Calculated properties

the ordered W₀.₅Mo₀.₅GeSi (110) surface (C2/m) (d_slab = 12.0 Å) was studied in DFT (r2SCAN) (remark: doubtful: it includes the strain energy of another functional's geometry), where its surface energy equals 1.9 J/m².